With optB88-vdW, we obtain for C₁₂H₁₆Cl₂AuN₄O₂ (P1̄) ((001)-plane biaxial strain: +1.6%, cell clamped out of plane) (remark: doubtful: the average over energy may be far from the value at the Fermi level itself, and can even change the other way) an electronic DOS in a window of about ±0.4 eV centered on the Fermi energy of 0.074 states/eV per atom.
With WC, we obtain for Co₂Fe₆NiPt₃ (Amm2) (ε_biax = +2.25% in the (100) plane) an electronic DOS in a window of about ±0.4 eV centered on the Fermi energy of 0.913 states/eV per atom, a spin polarisation near the Fermi level of -47.07 % and a highest spin moment of any atom of 2.838 μ_B.
With r²SCAN, we obtain for IrCu11 (P-62m) an electronic DOS in a window of about ±0.4 eV centered on the Fermi energy of 0.402 states/eV per atom.
Calculations on AgAu₇CuSn₂ (Cm) with r2SCAN+SOC yield an electronic DOS in a window of about ±0.4 eV centered on the Fermi energy of 0.311 states/eV per atom.
With TPSS, we obtain for GeHf₃SiTa (Aem2) an electronic DOS in a window of about ±0.4 eV centered on the Fermi energy of 0.413 states/eV per atom.
Calculations on CGe₅Si₁₀ (P3m1) (ε_biax = +2% in the (0001) plane) with AM05 yield an electronic DOS in a window of about ±0.4 eV centered on the Fermi energy of 0.079 states/eV per atom.
With vdW-DF3-opt2, we obtain for CuLa₃ (Pnma) an electronic DOS in a window of about ±0.4 eV centered on the Fermi energy of 1.309 states/eV per atom.
Calculations on LaFeIrSi2 (F222) (I-4m2 order) with PBEsol yield an electronic DOS in a window of about ±0.4 eV centered on the Fermi energy of 0.578 states/eV per atom.